Calculations on tetragonal Al3 Ir1 Rh2 [P4/mmm] with PBEsol+DMFT yield a largest lasting moment of a d shell in the paramagnet of 0.024 μB, a largest instantaneous moment of a d shell of 1.117 μB and a mass enhancement of the quasiparticles of 1.058.